Calculated properties

[TASK] interstitial H near the interface of SiO2 on relaxed Si0.25Ge0.75(001), 0.6 Å into the Si0.25Ge0.75 from interface 2, bonded to 2 Si at charge +1, bonded to 1 Si at charge -1 (remark: one site in one model; its rebonding leaves an atom further out short of a bond; the same calculation in HSE06 missed its lab check): defect effective U parameter centered on charge state 0 = -0.55 eV
[DD-RSH-CAM] ordered Hf₀.₅Zr₀.₅O₂ in P2₁, no. 4, Ba_Zr, ordered alloy (remark: this charge state isn't settled): closest barium–oxygen distance, charge state +4 = 2.45 angstrom, off-center displacement of Ba (charge state +4) = 0.44 angstrom, closest barium–oxygen distance, charge state +2 = 2.43 angstrom, off-center displacement of Ba (charge state +2) = 0.42 angstrom, closest barium–oxygen distance, charge state 0 = 2.45 angstrom, off-center displacement of Ba (charge state 0) = 0.45 angstrom
[r2SCAN-D4/SMD//B3LYP-D4] the aqueous cleavage of the Si-N bond of SiF3-N(SiH3)2 (a cluster model of silicon nitride) by H2O2 (keeping its O-O bond), 3 further explicit waters, etchant at 1 mol/L, associative path (remark: this method missed its lab check): ΔG(INT3, adduct) vs. separated reactants at 25 °C = 7.1 kJ/mol, Gibbs energy of the Si–O bond-forming transition state TS4 referenced to infinitely separated reactants at 25 °C = 33.1 kJ/mol, ΔG(INT4) vs. separated reactants (adduct, 25 °C) = 18.8 kJ/mol, free energy ΔG of the fifth activated complex (3 hydrogen transfers) relative to the separate reactants at 25 °C = 17.9 kJ/mol, relative free energy ΔG of the adduct IM5 at 25 °C (separated reactants taken as zero) = 5.9 kJ/mol, Gibbs energy of the sixth transition state relative to the separated reactants (Si-N breaks and H transfer, 25 °C) = 22.8 kJ/mol
[PBE0-D3(BJ)/SMD//B3LYP-D4] cleavage of the Si–N bond by aqueous H₂PO₄⁻ in the Si(CH₂SiH₃)(OH)₂-NHSiH₃ cluster model of SiCN, extra explicit waters: 3, etchant: 1 M, mechanism: associative (remark: this method missed its lab check): Gibbs free energy of association of the separated reactants into the reactant complex at 25 °C = 8.1 kJ/mol, G(TS1) − G(separated reactants) for Si–O formation at 25 °C = 58.5 kJ/mol, free energy ΔG of the reaction intermediate referenced to infinitely separated reactants (adduct, 25 °C) = 9.5 kJ/mol, Gibbs free energy of the product complex relative to the separated reactants at 25 °C = -34.9 kJ/mol
[rev-vdW-DF2//r2SCAN+rVV10] bulk SnF4 in I4/mmm, etch reaction SnF4(s) + 4 CH3SH(g) → Sn(SCH3)4(g) + 4 HF(g) (remark: only r2SCAN+rVV10 has a lab check's verdict): overall ΔE per removed atom = 0.74 eV
[r2SCAN] cadmium telluride in F-43m, no. 216, uniaxial deformation normal to the (110) planes, Poisson effect suppressed (remark: past the first instability in r2SCAN): lowest normal-mode frequency of a small supercell at tensile strain ε = 18% (centre-of-mass translations omitted, negative for an unstable mode) = -0.79 THz
[PBEsol] Nb_4 supported on hydroxylated α-Al₂O₃ (0001) with 15.3 bridging OH/nm², lowest-lying isomer found, unreacted with the support (remark: the same calculation in r2SCAN+rVV10 missed its lab check; rests on an intact structure that is metastable against reacting with the surface): −E_form per atom of the adsorbed cluster, relative to isolated adatoms (positive = stable) = 3.13 eV, formation energy per atom with respect to bulk metal = 3.12 eV, dissociation energy into adsorbed 2-atom and 2-atom clusters = 4.00 eV
[binary-encounter-Bethe (BEB) theory on G0W0 levels//ωB97X-D3(BJ)] gaseous InCl3(OH2), name: aquatrichloroindium (remark: not checked against measurements): electron energy E_max at peak ionization cross section = 74 eV
[rev-vdW-DF2] hexagonal 4H-SiC(0001) with one OH per top-layer Si, ordered monolayer of the silanetriol C11H26O3Si (O-H* + R-Si(OH)3 → O-Si(OH)2R* + H2O, R = undecyl), coverage 3.49 molecules nm⁻², 2 per surface cell (remark: this kind of calculation missed its lab check; on the hexagonally stacked one of this polytype's two terraces; such tilts were far too large; the silanes aren't cross-linked): average cant angle of the tails, measured from the surface normal = 49 deg
[r2SCAN-D4//ωB97X-D3(BJ)] gas-phase ligand-exchange reaction NbF₅ + SiCl(CH₃)₃ → NbClF₄ + SiF(CH₃)₃ (remark: not checked against measurements): enthalpy of the singlet transition state relative to the separated reactants at 298 K = 40.3 kJ/mol
[PBEsol ΔSCF on r2SCAN geometries] zinc-blende ZnSe, v_Se-In_Zn complex, charge +1, atom: In with 3 Se at 2.83 to 2.84 Å and 3 Zn at 3.55 to 3.62 Å, part of the defect (remark: such values missed their lab check, which had only other elements): In 3d core-level binding energy shift relative to substitutional In on the Zn site in charge state +1 = -0.69 eV
[HSE06 on r2SCAN geometries] S-substituted BP (F-43m, 1.56% S occupancy on the P site, 6.7×10²⁰ cm⁻³), neutral dopants in a periodic supercell, undoped r2SCAN lattice parameters, without SOC (remark: not checked against measurements): doping-induced valence band edge shift (aligned at the host cores) = -0.038 eV, Bloch character retained by the valence band edge = 99 %, S character at the top of the valence band = 0.4 %, ΔEC on doping (host-core aligned) = -0.071 eV, fraction of spectral weight preserved at the conduction band edge = 98 %, projection of the CBM state onto S = 2.5 %
[r2SCAN+rVV10] H-adsorbed rutile SnO₂(110), 4.7 H nm⁻², from the bare surface, reaction 1/2 H2(g) → H(surface), in-plane supercell area: 1.29 nm2 (remark: not checked against measurements; a rebuilt layer, which a real surface needn't reach; electrons probably enter the slab's conduction band, so it's sensitive to the cell and method; sensitive to the slab's thickness): mean ΔE_rxn from zero up to this coverage = -0.81 eV, mean energy of reaction for raising the coverage from 3.1 per nm² to this value = -0.53 eV
[PBEsol on rescaled r2SCAN geometries] Nb in Im-3m, free-standing 1.17 nm thick (110) film, 5 atomic layers, with 6.4 N atoms/nm² adsorbed in an ordered layer on the top face (remark: functionals differ widely on its moments): electronic density of states D(EF) per atom of the conducting material = 1.19 states/(eV atom)
[binary-encounter-Bethe (BEB) theory on G0W0 levels//ωB97X-D3(BJ)] gaseous Mo(PF3)4, name: tetrakis(trifluorophosphine)molybdenum (remark: not checked against measurements): 10 eV total electron ionisation (EI) cross-section = 0.476 Å², 12 eV total electron ionisation (EI) cross-section = 1.34 Å², 15 eV total electron ionisation (EI) cross-section = 2.85 Å², 20 eV total electron ionisation (EI) cross-section = 6.84 Å², 30 eV total electron ionisation (EI) cross-section = 15.6 Å², 50 eV total electron ionisation (EI) cross-section = 24.7 Å²
[ωB97M-V//ωB97X-D3(BJ)] gas-phase formation of WO(CH₃CH₂O)Cl₃ and HCl from WOCl₄ and CH₃CH₂OH by protonolysis (remark: this method missed its lab check on activation energies): enthalpy of the singlet transition state relative to the separated reactants at 298 K = -11.2 kJ/mol
[PBEsol] Ni2Al3 in P-3m1, randomly placed interstitial O atoms, 12.0 per 100 lattice sites, begun near sites of Ni, with those atoms pushed between the sites instead (remark: not fully relaxed): density of states at the Fermi level = 0.32 states/(eV atom)
[rev-vdW-DF2 + harmonic transition-state theory] H migration at Mo(100) (toward the bulk), weakest-bound H, 10.1/nm² coverage (8 per cell), rest still adsorbed on the surface, transfer from the most stable site 0–2.15 Å deep to the most stable site 2.15–4.3 Å deep, no tunneling correction (remark: not checked against measurements): base-10 logarithm of the rate constant in s⁻¹ at 200 °C = 9.8, base-10 logarithm of the rate constant in s⁻¹ at 300 °C = 10.4, base-10 logarithm of the rate constant in s⁻¹ at 400 °C = 10.8
[RPBE] (112)[1-10] symmetric tilt grain boundary in C11b MoSi2, 42-site bicrystal supercell, smallest width 4.5 Å, 14 Å between boundaries, stretched along the boundary normal at 0 K with lateral dimensions fixed, 450 eV energy cutoff (remark: not checked against measurements; usually a few % past an instability): ideal tensile strength (maximum normal stress) = 22.8 GPa
[harmonic transition-state theory on optB88-vdW//rev-vdW-DF2] the reaction AlH(CH3)2* → AlH(CH3)* + CH3* on Al/Rh-terminated RhAl(110) precovered with 3.0 PF3 per nm², 1.01 nm² cell (remark: the same calculation in rev-vdW-DF2 missed its lab check on clean surfaces' barriers; a bond is so stretched that an adsorbate may be little more than its pieces; the layer rearranges into a higher form than its reference, and a lower one may exist): lg(k_rev/s⁻¹) at 300 °C, site-normalised, unit coverages = 6.5
[r2SCAN+rVV10//rev-vdW-DF2] splitting of chemisorbed AlH₂F into adsorbed AlHF and a hydrogen adatom on Al-terminated NiAl(100) (remark: this method puts whole depositions too far uphill): reaction energy relative to isolated adsorbed species, without coadsorbate interactions = -0.09 eV
[HSE06 ΔSCF on r2SCAN+rVV10 geometries] amorphous SiO₂ with 4.1 OH groups/nm², C atom (in C2H5OSb; bonded to 2 H, O and C) of the adsorbed product of the step O-H* + O-Sb(OEt)2* → (O)2Sb(OEt)* + EtOH (earlier: Sb(OEt)3 binds at O-H and loses OEt as EtOH), coverage = 0.69/nm2 (remark: its lab check passed, but had no case like this; one small patch, and a learned potential made the glass; the surface is metastable, as it has a lower form; the product may have lower forms; less sure, as electrons probably drifted into a level that the hole pulls down): binding energy Eb of the carbon 1s level with respect to the vacuum level of the surface without adsorbates (calibrated to one measured line) = 291.73 eV
[rev-vdW-DF2] adlayer of dmbd on Al/Ru-terminated RuAl(110), 1.01 nm² cell, dmbd: 2,3-dimethylbutadiene: φ (coverage 1.0 nm⁻²) = 4.28 eV, Δq_Bader per adsorbate (mean, negative for electron gain) at 1.0 nm⁻² = -0.46 e, φ (coverage 2.0 nm⁻²) = 3.59 eV, Δq_Bader per adsorbate (mean, negative for electron gain) at 2.0 nm⁻² = -0.66 e, φ (coverage 3.0 nm⁻²) = 3.26 eV, Δq_Bader per adsorbate (mean, negative for electron gain) at 3.0 nm⁻² = -0.85 e
[r2SCAN] zinc and tin co-doped GaN, rocksalt phase, at 25% and 25% of the cation sites, respectively, zero stress, one Ga₂₄Zn₁₂Sn₁₂N₄₈ special quasirandom structure (SQS) (remark: the same calculation in r2SCAN+rVV10 missed its lab check): E − Ewz = 627.4 meV per formula unit
[CCSD(T)//ωB97X-D3(BJ)] gas-phase formation of TiCl₂I₂ and HI from TiClI₃ and HCl by protonolysis (remark: the same calculation in ωB97M-V missed its lab check on activation energies; its basis overbinds saddles with such heavy atoms, so the barrier is probably too low): enthalpy of the singlet transition state relative to the separated reactants at 298 K = 59.7 kJ/mol
[PBEsol ΔSCF on r2SCAN+rVV10 geometries] AlN (0001) face with adsorbed fluorine (F/top-layer Al atomic ratio = 0.75), O atom (bonded to Mo, and to Al of the surface; one of 2 alike) of intact adsorbed MoO2Cl2, coverage = 1.00/nm2 (remark: not checked against measurements; the slab has an unscreened polarization field; a bond of the surface opens): chemical shift ΔEb of the oxygen 1s binding energy relative to oxygen bonded to molybdenum in MoO₂Cl₂ vapour = 0.19 eV
[r2SCAN ΔSCF on HSE06 geometries] pseudomorphic Al0.25Ga0.75N on GaN(0001), Ga atom (bonded to 4 N at 1.95 to 1.96 Å; 3.4 Å from the defect's centre; 4.2 Å into the Al0.25Ga0.75N from the interface at the Ga face (0001) of GaN) (the higher in binding energy of 2 such) at interstitial H (charge +1; 5.3 Å into the Al0.25Ga0.75N from the interface at the Ga face (0001) of GaN) in a stack (remark: atoms' shifts narrowly missed their lab check; one small model of the interface; the alloy is an ordered stand-in; includes this model's interface dipole): Ga 2p core-level shift relative to the mean binding energy inside defect-free GaN = 0.42 eV
[rev-vdW-DF2//r2SCAN+rVV10] bare Si₀.₅Ge₀.₅(100) with buckled dimers (p(2×2)), etch step COF2(g) → COF (on 1 Ge and 1 Si) + F (on 1 Si) (COF2 breaking its C-F bond), lateral cell size: 1.22 nm² (remark: not checked against measurements; one random arrangement of the alloy; the path starts from an adduct; the saddle covers only a later part of the step; the saddle covers only part of the step): reverse activation barrier = 1.78 eV
[PBEsol on HSE06 geometries] zinc-blende InP in F-43m, C on P's site next to Cd on In's site, charge -1, spin 1/2, about C3v symmetry, nucleus: C with 3 In at 2.23 Å, part of the defect and with the most spin: ¹³C Fermi contact term a = 54.3 MHz, dipolar ¹³C hyperfine coupling constant T (A∥ = a_iso + 2T) = 37.1 MHz, net spin within the atom's Voronoi cell = 0.492 electrons
[HSE06] β-gallium oxide, Si_Ga-Li_Ga complex, charge 0, spin 1/2, on the Ga site with 4 O at a mean 1.84 Å and the Ga site with 4 O at a mean 1.84 Å, about C1 symmetry, nucleus: Ga with 4 O at 1.83 to 1.86 Å, 3.3 Å from the atom with the most spin (remark: the isotropic part lacks core polarization): smallest-magnitude principal value of the ⁶⁹Ga hyperfine tensor = -13.1 MHz, gallium-69 hyperfine parameter along the principal axis of second-strongest coupling = -14.4 MHz, ⁶⁹Ga A-tensor eigenvalue of largest magnitude = -14.6 MHz
[HSE06] beta-Si3N4 in P63/m, C on Si's site next to Ti on Si's site, charge +1, spin 1/2, about C1 symmetry, nucleus: C with 3 N at 1.36 to 1.39 Å, part of the defect, 2.6 Å from the atom with the most spin: ¹³C Fermi contact term a = 0.21 MHz, dipolar ¹³C hyperfine coupling constant T (A∥ = a_iso + 2T) = 0.85 MHz, net spin within the atom's Voronoi cell = -0.001 electrons
[HSE06 on r2SCAN geometries] a-InGaZnO (In:Ga:Zn = 2:1:3), O atom (bonded to 4 In; 3.83 Å from the defect) at an O vacancy holding two H (charge +2; as one H on metal and a hydroxyl; the missing O was bonded to 3 In and 1 Zn; nearest metals In at 2.0 Å, Zn at 2.3 Å, In at 2.4 Å, In at 2.8 Å and Zn at 2.8 Å) (remark: such values missed their lab check; a learned potential made the glass): ¹⁷O QCC (C_Q) = -2.69 MHz